{"compound": "manganese chloride", "space_group": "P-3m1", "method": "DFT (LDA)", "remark": "not the ground state", "cell volume per atom [Å³ per atom]": 20.5}
{"compound": "In4AlGaAs2Sb4", "space_group": "Cm", "system": "-1% biaxial strain in the (010) plane", "method": "PET-MAD-S 1.6 (machine-learned potential)", "cell volume per atom [Å³ per atom]": 30.2}
{"compound": "Ni3Ag2Cu3In4", "space_group": "P3m1", "method": "MACE-MPA-0 (machine-learned potential)", "cell volume per atom [Å³ per atom]": 15.9}
{"compound": "SnSiWO6", "space_group": "R3", "method": "PET-OMat-S (machine-learned potential)", "cell volume per atom [Å³ per atom]": 13.5}